With HSEsol, we obtain for an In_{Ge} center in orthorhombic GeSiO₄ (C222₁, no. 20) (substitution level 1/4) (remark: doubtful) a net spin magnetic moment per cell of 0.496 Bohr magnetons and a largest single-site spin moment (m_max) of 0.159 Bohr magnetons.

With HSE, we obtain for an As_{C} center (site 2 of 5) in rhombohedral SnSi₄C₅ (R3m, no. 160) (substitution level 1/15) (remark: doubtful) a net spin magnetic moment per cell of 0.500 Bohr magnetons and a largest single-site spin moment (m_max) of 0.020 Bohr magnetons.

With r²SCAN, we obtain for a V_{Ge}⁰ center in zinc blende SiGe (F4̄3m, no. 216) (32-atom host supercell) (remark: doubtful) a net spin magnetic moment per cell of 2 Bohr magnetons.

Calculations on a V_{Zn}⁰ center in tetragonal ZnBe₃O₄ (I4̄2m, no. 121) (+0.5% biaxial strain in the (001) plane, 40-atom supercell) with optB88-vdW yield a net spin magnetic moment per cell of 2 Bohr magnetons and a largest single-site spin moment (m_max) of 0.296 Bohr magnetons.

Calculations on a neutral Ge vacancy in SnGeO4 (Pmn21) (24-atom cell) with GGA-PBEsol yield a net spin magnetic moment per cell of 4 Bohr magnetons and a largest single-site spin moment (m_max) of 0.603 Bohr magnetons.

With r2SCANh, we obtain for I substituting for S in Ga4TeSSe2 (P3m1) (1 in 4) (remark: doubtful) a net spin magnetic moment per cell of 0.500 Bohr magnetons and a largest single-site spin moment (m_max) of 0.024 Bohr magnetons.

Calculations on a V_{Al}⁰ center in zinc blende AlSb (32-atom host supercell) with r2SCAN+D4 (remark: doubtful: the moment doesn't fit the electron count, so bands are partly filled on this k-mesh) yield a net spin magnetic moment per cell of 0.693 Bohr magnetons and a largest single-site spin moment (m_max) of 0.025 Bohr magnetons.

Calculations on a V_{F}⁰ center (site 2 of 2) in tetragonal MnLi₂F₆ (P4₂/mnm, no. 136) (36-atom host supercell) with PBEsol+U yield a net spin magnetic moment per cell of 13 Bohr magnetons and a largest single-site spin moment (m_max) of 3.754 Bohr magnetons.

With GGA-PBE, we obtain for a C_{N} center (next to 1 Nb and 1 Ta) in monoclinic NbTa₃N₄O₄ (Cm, no. 8) (with 12.5% carbon) a net spin magnetic moment per cell of 0.999 Bohr magnetons and a largest single-site spin moment (m_max) of 0.252 Bohr magnetons.

Calculations on a Ga_{Zn} center (site 1 of 2) in 4H-ZnS (substitution level 1/16) with HSE (remark: doubtful) yield a net spin magnetic moment per cell of 0.499 Bohr magnetons and a largest single-site spin moment (m_max) of 0.173 Bohr magnetons.

Calculations on a V_{Al}⁰ center (next to 1 N and 3 O) in rhombohedral Al₃NO₃ (R3̄m, no. 166) (28-atom host supercell) with RPBE (remark: doubtful: the moment doesn't fit the electron count, so bands are partly filled on this k-mesh) yield a net spin magnetic moment per cell of 0.622 Bohr magnetons and a largest single-site spin moment (m_max) of 0.636 Bohr magnetons.

Calculations on a Si_{B} center in hexagonal Mg₃BN₃ (substitution level 1/8) with GGA-PBE yield a net spin magnetic moment per cell of 1 Bohr magnetons and a largest single-site spin moment (m_max) of 0.113 Bohr magnetons.

Calculations on Nb substituting for Zr in ZrSn2S4Se2 (P3m1) (1 in 4) with PBE+D3(BJ) (remark: doubtful: the moment doesn't fit the electron count, so bands are partly filled on this k-mesh) yield a net spin magnetic moment per cell of 0.789 Bohr magnetons and a largest single-site spin moment (m_max) of 0.371 Bohr magnetons.

With PBE+D3, we obtain for a Hg_{Al} center in rhombohedral AlInMgO₄ (R3m, no. 160) (substitution level 1/4) (remark: doubtful) a net spin magnetic moment per cell of 0.132 Bohr magnetons and a largest single-site spin moment (m_max) of 0.031 Bohr magnetons.

Calculations on a neutral O vacancy (site 2 of 5) in K2TaNbO6 (Pm) (30-atom cell) with GGA-PBEsol (remark: doubtful) yield a net spin magnetic moment per cell of 0.440 Bohr magnetons and a largest single-site spin moment (m_max) of 0.078 Bohr magnetons.

With vdW-DF-cx, we obtain for a B_{Si} center in monoclinic SiS₂ (P2₁/c, no. 14) (substitution level 1/12) a net spin magnetic moment per cell of 1 Bohr magnetons and a largest single-site spin moment (m_max) of 0.270 Bohr magnetons.